Simulation summary

We ran r2SCAN+rVV10 on Gd2Cs2SeS3 (P3m1, no. 156) and found that its heat of formation is -2.10 eV per atom.

When NpBa3S6 (R-3c, no. 167) is calculated with r2SCAN+rVV10, the heat of formation is -2.00 eV per atom.

We ran r2SCAN on Al3IrTa2 (P63/mmc, no. 194) and found that its heat of formation is -0.65 eV per atom.

We ran r2SCAN+rVV10 on C24H26N4Ni2O16 (P-1, no. 2) and found that its heat of formation is -0.49 eV per atom.

We ran r2SCAN on TaRh2Si (I4/mmm, no. 139) and found that its heat of formation is -0.66 eV per atom.

We ran r2SCAN on Ga4Rh2Y3 (C2/m, no. 12) and found that its heat of formation is -0.84 eV per atom.

When La2Pt3CuSn4 (P-4m2) is calculated with r2SCAN, the heat of formation is -0.88 eV per atom.

We ran r2SCAN on cubic YHO (F-43m) and found that its heat of formation is -2.50 eV per atom.

When henmilite (Ca2CuB2O12H12) is calculated with r2SCAN+U, the heat of formation is -1.72 eV per atom.

We ran r2SCAN+rVV10 on UCdBa2S5 (Cmc21, no. 36) and found that its heat of formation is -1.92 eV per atom.

When PtNaCsP2 (Cmcm, no. 63) is calculated with r2SCAN+rVV10, the heat of formation is -0.64 eV per atom.

We ran r2SCAN on bismuth oxyfluoride (Pnma, no. 62) and found that its heat of formation is -1.91 eV per atom.

We ran r2SCAN on Mg2PtAu (P4/mmm) and found that its heat of formation is -0.75 eV per atom.

We ran r2SCAN on NpFeRbN3 (P-1, no. 2) and found that its heat of formation is -0.73 eV per atom.

We ran r2SCAN on BaPd3Ag2 (P6/mmm) and found that its heat of formation is -0.37 eV per atom.

We ran r2SCAN+U on Na2PbNpI8 (P2/m) and found that its heat of formation is -1.12 eV per atom.

We ran r2SCAN+U on PuRb2O2F4 (C2/m, no. 12) and found that its heat of formation is -3.06 eV per atom.

When WNb3Ta2 (Cmmm, no. 65) is calculated with r2SCAN, the heat of formation is -0.01 eV per atom.

When Rb3CdNp2O9 (P3m1) is calculated with r2SCAN+U, the heat of formation is -2.39 eV per atom.

When cesium iodate (Pmn21, no. 31) is calculated with r2SCAN, the heat of formation is -1.02 eV per atom. In the lab, CsIO3 (phase not stated) shows a formation enthalpy of -525.9 kJ/mol (298 K).

When Pb(NH3)2F2 (C2/m) is calculated with r2SCAN+rVV10, the heat of formation is -0.94 eV per atom.

We ran r2SCAN on PtLi2P2 (P4/mbm, no. 127) and found that its heat of formation is -0.80 eV per atom.

We ran r2SCAN on Zn2AuHf (Cmcm, no. 63) and found that its heat of formation is -0.35 eV per atom.

When MgLaTlTe3 (Cmcm, no. 63) is calculated with r2SCAN+rVV10, the heat of formation is -1.18 eV per atom.